First-principles data

| Compound | Space group | Case | Method | Remark | Result |
|---|---|---|---|---|---|
| Mo2 O7 Zn1 | #4 | (010) face | DFT (r2SCAN) | - | E_surf 0.19 J m⁻² |
| gamma TiAl | - | (100) face | DFT (r2SCAN) | - | E_surf 2.08 J m⁻² |
| Bi1 La2 Ni1 | #62 | - | r2SCAN+rVV10 | - | shear modulus μ 29 GPa; Young's modulus 74 GPa |
| K2ZnZrSe3S | Cm | - | DFT (r2SCAN) | - | calculated band-gap energy 0.93 eV |
| As1 B1 Ge14 Ni16 | #6 | - | DFT (r2SCAN) | - | enthalpy of formation -0.23 eV/atom |
| Ge2 Pd6 Te1 | #62 | (011) face | DFT (r2SCAN) | on (011), next to Pd | Ea(H₂* dissociation, r2SCAN) 0.39 eV; r²SCAN barrier height Eb for dissociative chemisorption of gaseous H₂ 0.09 eV; energy of dissociatively adsorbed H₂ with adjacent fragments, using the r²SCAN functional 0.03 eV; H₂ dissociation TS energy (r2SCAN) 0.09 eV |
| As3 Pd1 | #204 | - | DFT-PBEsol | - | enthalpy of formation -0.23 eV/atom |
| Al2 S1 Se1 | #160 | - | hybrid DFT (HSE06) | - | atomic volume 26.4 Å3/atom |